Task: estimate the r2SCAN meta-GGA result for the Sc-Mg-Pd compound Sc2MgPd2 (space group P4/mbm).
Answer: mean Bader atomic volume of scandium 11.7 Å³, mean Bader atomic volume of magnesium 9.7 Å³ and mean Bader atomic volume of palladium 31.3 Å³

Task: estimate the r2SCAN meta-GGA result for La2Ni3IrGe4 (lanthanum nickel iridium germanide) (space group P4mm).
Answer: mean Bader atomic volume of lanthanum 20.4 Å³, mean Bader atomic volume of nickel 14.7 Å³, mean Bader atomic volume of iridium 22.6 Å³ and mean Bader atomic volume of germanium 17.1 Å³

Task: estimate the r2SCAN meta-GGA result for the Ti-V-Cu-Al compound TiVCu4Al2 (space group P4/mmm).
Answer: mean Bader atomic volume of titanium 10.0 Å³, mean Bader atomic volume of vanadium 11.2 Å³, mean Bader atomic volume of copper 16.8 Å³ and mean Bader atomic volume of aluminum 8.7 Å³

Q: What does r2SCAN meta-GGA give for the Sc-Pt-Cu-Au compound ScPtCuAu (space group I-4m2)?
A: The mean Bader atomic volume of scandium is 9.7 Å³, the mean Bader atomic volume of platinum is 20.6 Å³, the mean Bader atomic volume of copper is 12.9 Å³ and the mean Bader atomic volume of gold is 19.9 Å³.

Q: What does r²SCAN+rVV10 give for AgReBr6 (silver rhenium bromide) (space group R-3)?
A: The mean Bader atomic volume of silver is 19.1 Å³, the mean Bader atomic volume of rhenium is 14.5 Å³ and the mean Bader atomic volume of bromine is 30.0 Å³.

Q: What does r2SCAN meta-GGA give for Sr3Pd2Al (space group P21/c)?
A: The mean Bader atomic volume of strontium is 22.9 Å³, the mean Bader atomic volume of palladium is 43.2 Å³ and the mean Bader atomic volume of aluminum is 17.5 Å³.

Q: What does r2SCAN meta-GGA give for CsRbCN2 (space group Cm)?
A: The mean Bader atomic volume of cesium is 35.3 Å³, the mean Bader atomic volume of rubidium is 27.7 Å³, the mean Bader atomic volume of carbon is 7.2 Å³ and the mean Bader atomic volume of nitrogen is 21.4 Å³.

Task: estimate the r2SCAN meta-GGA result for LiIrSb (lithium iridium antimonide) (space group P4/nmm).
Answer: mean Bader atomic volume of lithium 3.5 Å³, mean Bader atomic volume of iridium 21.9 Å³ and mean Bader atomic volume of antimony 29.6 Å³

Q: What does r2SCAN meta-GGA give for YMn2Se4 (yttrium manganese selenide) (space group Cmcm)?
A: The mean Bader atomic volume of yttrium is 15.3 Å³, the mean Bader atomic volume of manganese is 11.9 Å³ and the mean Bader atomic volume of selenium is 28.7 Å³.

Task: estimate the r2SCAN meta-GGA result for Y6Al2CN (space group Fm-3m).
Answer: mean Bader atomic volume of yttrium 17.4 Å³, mean Bader atomic volume of aluminum 42.8 Å³, mean Bader atomic volume of carbon 18.9 Å³ and mean Bader atomic volume of nitrogen 16.0 Å³

Q: What does r2SCAN meta-GGA give for the Pd-Ag-Au compound Pd4Ag3Au4 (space group Immm)?
A: The mean Bader atomic volume of palladium is 15.8 Å³, the mean Bader atomic volume of silver is 15.4 Å³ and the mean Bader atomic volume of gold is 18.4 Å³.

Q: What does r2SCAN meta-GGA give for CaRh2Sb2 (calcium rhodium antimonide) (space group P4/nmm)?
A: The mean Bader atomic volume of calcium is 14.5 Å³, the mean Bader atomic volume of rhodium is 22.3 Å³ and the mean Bader atomic volume of antimony is 23.7 Å³.

Task: estimate the r2SCAN meta-GGA result for Sr2InO3F (space group P4/nmm).
Answer: mean Bader atomic volume of strontium 17.8 Å³, mean Bader atomic volume of indium 11.2 Å³, mean Bader atomic volume of oxygen 15.3 Å³ and mean Bader atomic volume of fluorine 17.5 Å³

Q: What does r2SCAN meta-GGA give for the Mn-Zn-Al compound MnZnAl2 (space group I4/mmm)?
A: The mean Bader atomic volume of manganese is 15.8 Å³, the mean Bader atomic volume of zinc is 15.4 Å³ and the mean Bader atomic volume of aluminum is 12.6 Å³.

Q: What does r2SCAN meta-GGA give for Ca4Ce3NpN8 (space group R-3m)?
A: The mean Bader atomic volume of calcium is 12.6 Å³, the mean Bader atomic volume of cerium is 16.6 Å³, the mean Bader atomic volume of neptunium is 17.2 Å³ and the mean Bader atomic volume of nitrogen is 16.5 Å³.

Q: What does r2SCAN meta-GGA give for Li4PbPtO6 (lithium lead platinum oxide) (space group C2)?
A: The mean Bader atomic volume of lithium is 3.2 Å³, the mean Bader atomic volume of lead is 13.7 Å³, the mean Bader atomic volume of platinum is 12.2 Å³ and the mean Bader atomic volume of oxygen is 14.0 Å³.